crystal & space group & case & theory & result \\
\hline
(001) V6W5Mo surface & No. 71 & slab thickness = 6.4 Å & DFT-PBEsol & work function 4.91 eV \\
SrGa2B2O7 & Cmcm & - & DFT-HSE06 & computed widest gap in the density of states around E_F 5.973 eV; computed E_LUMO − E_HOMO 5.973 eV \\